Calculated properties

rev-vdW-DF2//r2SCAN+rVV10 run on hydroxylated bixbyite In2O3(111), with 3.4 bridging OH per nm², reaction O-H* + Zr(NMe2)4 → O-Zr(NMe2)3* + HNMe2 (first ligand exchange), 1.78 nm² cell (remark: r2SCAN+rVV10 missed its lab check on barriers; a barrierless path may exist) finished: Ea (relative to the adsorbed state) = 0.05 eV, ETS − E(separated reactants) = -1.75 eV, Eb,rev referenced to the adsorbed products = 0.47 eV, maximum uphill energy along the full pathway through desorption, from any state to any later one = 0.70 eV
r2SCAN with HSE06 band edges run on ZrHfO4 in #4, Ag_Hf defect, ordered alloy finished: ZPL energy for hole capture by the -3 charge state = 2.98 eV, reorganisation energy λ for hole capture by a centre of charge -3 = 0.91 eV, average phonon energy ⟨ħω⟩ for hole trapping at a defect of charge -3 = 59 meV, lower limit on the Huang–Rhys factor for hole capture by a center of charge -3 = 15.4, classical activation barrier to radiationless hole capture at a centre of charge -3 = 1.18 eV, emission bandwidth at 300 K for hole capture by a center of charge -3 = 0.60 eV
transition-state theory with Eckart tunneling on PBE0-D3(BJ)//ωB97X-D3(BJ) run on the gas-phase ligand exchange GaH2(C2H5) + SiH4 → GaH3 + SiH3CH2CH3 (remark: not checked against measurements) finished: common logarithm of the high-pressure limiting rate coefficient in cm³ molecule⁻¹ s⁻¹ at 100 °C = -27.9, common logarithm of the high-pressure limiting rate coefficient in cm³ molecule⁻¹ s⁻¹ at 200 °C = -24.9, common logarithm of the high-pressure limiting rate coefficient in cm³ molecule⁻¹ s⁻¹ at 300 °C = -22.9, common logarithm of the high-pressure limiting rate coefficient in cm³ molecule⁻¹ s⁻¹ at 400 °C = -21.4
LAK with a full core hole on r2SCAN geometries run on In-Zn-O in the amorphous phase (In:Zn at. ratio 5:1), O atom (neighbours In at 2.03 Å (which has 6 O), In at 2.04 Å (5 O), In at 2.10 Å (5 O)), no defects, quench #3, broadening = 1 eV, energy calibrated to expt. ZnO peak (remark: such values missed their lab check; a learned potential made the glass) finished: photon energy at which the O K-edge absorption cross section first reaches 0.25 Mb = 531.47 eV, center of gravity of the O K-edge absorption from 528 to 548 eV = 538.46 eV, 1st peak energy in O K-XANES (of 3 peaks) = 536.1 eV, energy of the 2nd of 3 peaks in the O K-edge XANES = 537.7 eV, oxygen K-edge NEXAFS peak position (3rd peak out of 3) = 546.5 eV
PBE0-D3(BJ)/SMD//B3LYP-D4 run on the aqueous cleavage of the Si-O bond of Si(CH2CH2CF3)(CH3)2-OSiH3 (a cluster model of a silylated oxide or low-k film) by acid hydrolysis with H3O⁺, 3 further explicit waters, etchant at 1 mol/L, an alternative to the lowest path found, direct path with no adduct (remark: this method missed its lab check; probably too high, as the hydronium must stay beside the bond) finished: ΔG‡ at 25 °C (maximum rise in G from the reactants or any prior minimum) = 112.8 kJ/mol
HSE06 run on wurtzite ZnO, Pt_Zn defect, most stable configuration of each charge state (remark: the spin is unsure; not checked against measurements) finished: P_min (q = 0), lowest principal value of the elastic dipole tensor Pij (P > 0 for expansion) = 2.1 eV, middle principal value of the elastic dipole tensor Pij at q = 0 (positive = expands the crystal) = 7.6 eV, elastic dipole tensor, max. principal value (q = 0, > 0 for expansion) = 14.8 eV
r2SCAN molecular dynamics run on Si(100)-(2×1) with Br-saturated dimers (1 Br on each dimer Si), one impact of a neutral 25 eV He atom, vertical incidence, aimed 0.1 Å from the highest Si, line passing 0.77 Å from an Br at z = +2.1 Å and 0.10 Å from an Si at z = 0 (z up from the top), slab 0 K, depth below the host's top atom, negative above (remark: one trajectory, not a mean) finished: distance from the projectile to the nearest atom at 11.2 fs = 1.73 Å, distance from the projectile to the nearest atom at 13.3 fs = 1.63 Å, distance from the projectile to the nearest atom at 35.7 fs = 1.63 Å, distance from the projectile to the nearest atom at 57.4 fs = 2.12 Å, distance from the projectile to the nearest atom at 82.3 fs = 1.92 Å, distance from the projectile to the nearest atom at 103.3 fs = 3.02 Å
r2SCAN with HSE06 band edges run on ZrPbO3 in #55, H_i defect, atoms exchanged with reservoirs of the pure elements (remark: a lower state may be missing; not checked against measurements) finished: formation energy ΔEf with the Fermi level at the center of the bandgap = 0.01 eV, ground-state defect charge for EF − EV = Eg/2 = 1 e
r2SCAN+rVV10 run on AlN(10-10) fully covered with Al–NH2 and N–H groups (one adsorbate per top-layer Al or N), band of the rock of NH2 bonded to Al (2 modes per cell) at the reacting site before the step N-H* + Hf(NEtMe)4 → N-Hf(NEtMe)3* + HNEtMe, A_cell = 0.9 nm² (remark: less sure, as it couples to atoms that were held) finished: harmonic vibrational frequency of the band's lowest mode = 729 cm-1, max. harmonic freq. in the band = 753 cm-1, harmonic vibrational frequency for an electric field normal to the surface = 748 cm-1, harmonic wavenumber for an electric field parallel to the surface = 730 cm-1
r²SCAN run on In-Zn-O in the amorphous phase (In:Zn at. ratio 1:3), Zn atom (bonded to 4 O; 3.29 Å from the defect) at interstitial H (charge -1; as H on metal; nearest metals Zn at 1.7 Å, Zn at 1.8 Å, Zn at 2.4 Å, Zn at 3.0 Å and Zn at 3.3 Å) (remark: such values missed their lab check; a learned potential made the glass; it may ionize in a larger cell; usually not the lowest form at this charge) finished: ⁶⁷Zn quadrupole coupling constant (C_Q) = 23.8 MHz, EFG tensor asymmetry = 0.31
r²SCAN run on Sb_Si substitutional defect at the (114) symmetric [1-10]-tilt grain boundary in C11b WSi2, solute on the Si site 1.7 Å away from the interface plane, boundary area of 0.82 nm² per solute atom (remark: not checked against measurements) finished: segregation energy relative to a substitutional site in bulk WSi2 (negative = favorable segregation) = -0.34 eV
r2SCAN+rVV10 run on uncovered (110) face of molybdenum, band of the rock of CH3 bonded to Ga (the lower in wavenumber of 2 such; one mode per cell) at the reacting site after the step GaMe3 → GaMe2* + Me*, A_cell = 1.1 nm² (remark: such values missed their lab check in r2SCAN+rVV10; the product may have lower forms) finished: wave number (harmonic) = 683 cm-1, ν̃_harm with H replaced by ²H = 517 cm-1